mBEEF gives Ba4SbAsH2 [Imma] (remark: doubtful: it includes the strain energy of another functional's geometry) a ΔE_mix vs. P4/nmm Ba2SbH and P4/nmm Ba2AsH of 8.591 meV per atom.